Ti2Ge(10-10) slab (P-62m), d_slab = 17.9 Å by r2SCAN => average nearest-neighbor distance 2.603 Å, slab thickness between the outermost nuclei 16.34 Å, separation of the closest pair of atoms 2.512 Å